Computed values

| compound | space group | theory | result |
|---|---|---|---|
| LaMnSbO | P4/nmm, tetragonal | r2SCAN and HSE06 | frequency of the strongest IR mode 274 1/cm; band strength A of the most intense IR absorption 1546 km/mol; total IR intensity 3013 km/mol; highest polar LO phonon frequency 501 1/cm |
| copper thiophosphate | I-42m, tetragonal | r²SCAN | Fröhlich polaron constant α of conduction electrons 0.238; electron-polaron binding energy E_b 11 meV; m*_pol (electron) 0.64 m₀; valence-band Fröhlich constant 0.253; hole polaron binding energy 11 meV; effective mass of the hole polaron 0.69 m₀ |
| Y3AlSe6 | Cmc21 | r2SCAN+rVV10 and r2SCAN | largest squared electromechanical coupling factor for thickness-shear vibration 0.1 %; maximum effective transverse piezoelectric coefficient e_31,f 0.15 C m⁻²; largest piezoelectric energy harvesting (PEH) figure of merit 0.21 GPa |
| CeBr3 | P63/m | r2SCAN+U | phonon cutoff frequency 174 1/cm; highest Γ-point LO phonon wavenumber 174 1/cm; average phonon wavenumber 105 1/cm; Debye temperature from the mean lattice vibrational frequency 202 K; largest gap in the vibrational density of states (VDOS) 0 1/cm; ZPE 19.6 meV per atom |